DFT results

## HfZrSbN in P-6m2
MACE-MPA-0 (machine-learned potential) results
C44: 95.27 GPa
Poisson's ratio (Voigt–Reuss–Hill average): 0.328
speed of sound (longitudinal, polycrystalline): 5.173 km/s
v_t (polycrystal): 2.619 km/s
Debye temperature from elastic wave velocities: 339.0 K

## TiHfS3Se in P3m1
rVV10 results
C44: 10.76 GPa
Poisson's ratio (Voigt–Reuss–Hill average): 0.238

## MgZn2S2Te in P3m1
PET-OMat-S (machine-learned potential) results
C44: 19.19 GPa
Poisson's ratio (Voigt–Reuss–Hill average): 0.314
speed of sound (longitudinal, polycrystalline): 4.548 km/s
v_t (polycrystal): 2.368 km/s
Debye temperature from elastic wave velocities: 272.6 K

## NbRhPb in F-43m
GGA-PBEsol results
C44: 54.61 GPa
Poisson's ratio (Voigt–Reuss–Hill average): 0.345
speed of sound (longitudinal, polycrystalline): 4.586 km/s
v_t (polycrystal): 2.230 km/s
Debye temperature from elastic wave velocities: 275.2 K

## MgBi2O6 in P-31m
PET-OMAD-S (machine-learned potential) results
C44: 47.34 GPa
Poisson's ratio (Voigt–Reuss–Hill average): 0.315
speed of sound (longitudinal, polycrystalline): 4.297 km/s
v_t (polycrystal): 2.234 km/s
Debye temperature from elastic wave velocities: 317.3 K

## ScIr3Al2 in P4/mmm
PET-MAD-S 1.6 (machine-learned potential) results
C44: 115.2 GPa
Poisson's ratio (Voigt–Reuss–Hill average): 0.275
speed of sound (longitudinal, polycrystalline): 5.141 km/s
v_t (polycrystal): 2.863 km/s
Debye temperature from elastic wave velocities: 388.9 K

## Zr2Au4ZnAl in P-3m1
PET-OMat-S (machine-learned potential) results
C44: 44.86 GPa
Poisson's ratio (Voigt–Reuss–Hill average): 0.351
speed of sound (longitudinal, polycrystalline): 3.968 km/s
v_t (polycrystal): 1.899 km/s
Debye temperature from elastic wave velocities: 239.3 K

## TiVC2 in P6_3/mmc
MACE-MPA-0 (machine-learned potential) results
C44: 209.6 GPa
Poisson's ratio (Voigt–Reuss–Hill average): 0.253
speed of sound (longitudinal, polycrystalline): 10.43 km/s
v_t (polycrystal): 5.995 km/s
Debye temperature from elastic wave velocities: 936.9 K